Simulation summary

HSE06 (relaxed in HSE06) predicts that the O-site Cl dopant in low-density a-InGaZnO₄ (5.53 g/cc) (O site, original bond lengths Zn–O 2.07 Å, In–O 2.09 Å, In–O 2.15 Å, Zn–O 2.17 Å) (remark: a learned potential made the glass; not checked against measurements; one site in one model; includes a lasting rearrangement of the glass) has a Fermi level, counted upwards from the conduction band minimum, at which the ion takes two electrons and parts into a neutral O vacancy and a distant ion (charge +1) of 0.31 eV.
r2SCAN meta-GGA predicts that W substituting for Al at the Σ3 (112)[1-10] symmetric tilt grain boundary in L12 Al3Sc (one solute atom per 1.64 nm²) (remark: not checked against measurements; the host has moments that may be an artifact; the cut leaves faces that lie above the crystal's plain ones) has a Rice-Wang change in cleavage work per impurity atom (negative when embrittling), impurity at its minimum-energy site on either cleaved surface of 0.57 eV, a Δ(2γ_int), solute at its most stable site on either fracture surface of 0.06 J m⁻² and an E(solute at its most stable site on either fracture surface) − E(solute substituted in bulk Al₃Sc) of -0.12 eV.
r²SCAN on r²SCAN+rVV10 geometries gives a surface O atom (bonded to Si, and to Zr of the adsorbate; 0.2 Å above the adsorbate-free surface's top heavy atom) beside the adsorbed product of the step O-Zr(MeCp)2(OMe)* + O3 → O-Zr(MeCp)(OMe)(MeCpO3)* (earlier: Zr(MeCp)2Me(OMe) binds at O-H and loses Me as CH4) on OH-terminated α-cristobalite SiO₂(101) bearing 4.9 single Si–OH groups per square nanometer (coverage = 0.61/nm2) (remark: the product may have lower forms) a ground-state Bader charge of O of -1.46 e and a q_Bader(O) with the core hole (hole charge included) of -0.83 e.
ωB97M-V//ωB97X-D3(BJ) predicts that the gas-phase protolysis SiH3N(CH3)2 + CH3CH(CH3)OH → SiH2(N(CH3)2)(OCH(CH3)2) + H2 has a κ_Eckart (highest TS, 100 °C) of 3.2, a κ_Eckart (highest TS, 200 °C) of 1.9, a κ_Eckart (highest TS, 300 °C) of 1.5 and a κ_Eckart (highest TS, 400 °C) of 1.4.